First-principles data

| Crystal | Symmetry | System | Theory | Bulk modulus K [GPa] |
|---|---|---|---|---|
| Sn2Pb2STe3 | #47 | - | PET-OMAD-S (machine-learned potential) | 46 |
| BaSr4S5 | #139 | - | PBEsol | 51 |
| Pt3Zr | #139 | fixed ZrAl3 cell | r2SCAN | 171 |
| Ir6CdAl5 | Cmmm | - | PET-MAD-S 1.6 (machine-learned potential) | 211 |
| Cd2CaS3 | #12 | fixed CaMg2S3 cell | HSE12 | 109 |
| Ni3Fe4Mn | #25 | - | MACE-MPA-0 (machine-learned potential) | 146 |
| C28H10F8Te4 | #14 | - | rVV10 | 16 |
| Ag3Cs2FrSb2 | #166 | - | PET-MAD-S 1.6 (machine-learned potential) | 17 |
| HgPbMn2Te4 | C2/m | - | PET-OMat-S (machine-learned potential) | 39 |
| CuCo2Ti3 | #123 | - | EAM (force field) | 123 |
| Ru3Cd2O8 | #12 | - | PBEsol | 156 |
| Pd5Ru4 | #139 | - | r2SCAN | 235 |